DFT-PBEsol run on HfC (P6_3/mmc), started as NiAs type finished: density of states N(E) averaged over approximately E_F ± 0.2 eV = 0.230 states/eV per atom, mean magnitude of the group velocity on the Fermi surface = 4.817 10⁵ m/s, polycrystalline shear modulus in the Voigt-Reuss-Hill approximation = 140.5 GPa, Hill-averaged Young's modulus = 349.6 GPa, total energy with respect to the NaCl-type structure = 559.3 meV atom⁻¹, Poisson's ratio (Hill) = 0.244 [observed: HfC (Fm-3m): shear modulus 179 GPa (ceramic, 298 K, self-bonded sintered compact), Poisson's ratio 0.166 (ceramic); HfC (face-centered cubic, Fm-3m): Young's modulus 425 GPa]
DFT-PBEsol run on Ni3Cu3Sn2 (Pmm2) finished: density of states N(E) averaged over approximately E_F ± 0.2 eV = 0.545 states/eV per atom
DFT-PBEsol run on RuNbO4 (Cmmm) finished: density of states N(E) averaged over approximately E_F ± 0.2 eV = 0.688 states/eV per atom
DFT (LDA) run on PbHfCSn (Pmm2) finished: density of states N(E) averaged over approximately E_F ± 0.2 eV = 0.431 states/eV per atom, mean magnitude of the group velocity on the Fermi surface = 5.314 10⁵ m/s
revPBE run on KGeAsCl2 (P-6m2), at 1.5 GPa finished: density of states N(E) averaged over approximately E_F ± 0.2 eV = 1.184 states/eV per atom
vdW-DF-cx run on Nb2CIn MAX phase (P63/mmc) finished: density of states N(E) averaged over approximately E_F ± 0.2 eV = 0.449 states/eV per atom
DFT (LDA) run on Cd3Al (P4/mmm) finished: density of states N(E) averaged over approximately E_F ± 0.2 eV = 0.308 states/eV per atom
DFT-r2SCAN run on W7Mo (P-4m2), +1% uniaxial strain along [110] (remark: doubtful) finished: density of states N(E) averaged over approximately E_F ± 0.2 eV = 0.344 states/eV per atom
PBE+SOC run on PbSiGe2 (Pmm2) finished: density of states N(E) averaged over approximately E_F ± 0.2 eV = 0.080 states/eV per atom
DFT-PBE run on Mo3Pt (Pm-3m) finished: density of states N(E) averaged over approximately E_F ± 0.2 eV = 0.855 states/eV per atom
DFT-PBE run on TiMo (R-3m) finished: density of states N(E) averaged over approximately E_F ± 0.2 eV = 1.234 states/eV per atom, mean magnitude of the group velocity on the Fermi surface = 4.190 10⁵ m/s
r²SCAN+rVV10 run on SnMoTe4 (P-3m1) finished: density of states N(E) averaged over approximately E_F ± 0.2 eV = 0.741 states/eV per atom
r²SCAN+D3(BJ) run on SiC (Pmma) finished: density of states N(E) averaged over approximately E_F ± 0.2 eV = 0.125 states/eV per atom
PBE+D3(BJ) run on AuSb2GaSe5 (P3m1) finished: density of states N(E) averaged over approximately E_F ± 0.2 eV = 0.215 states/eV per atom
DFT-PBE run on RuPdGe (P4/nmm), +3% biaxial strain in the (001) plane finished: density of states N(E) averaged over approximately E_F ± 0.2 eV = 1.233 states/eV per atom, spin polarization P close to the Fermi level = -6.28 %, largest single-site spin moment (m_max) = 0.269 Bohr magnetons, total energy per atom referenced to zero strain = 7.386 meV atom⁻¹, half-trace of the in-plane stress tensor (compression negative) = 2.423 GPa
LAK run on Ru3Al (Fm-3m), at 12 GPa finished: density of states N(E) averaged over approximately E_F ± 0.2 eV = 0.689 states/eV per atom, mean magnitude of the group velocity on the Fermi surface = 3.144 10⁵ m/s, spin polarization P close to the Fermi level = 65.38 %, largest single-site spin moment (m_max) = 1.726 Bohr magnetons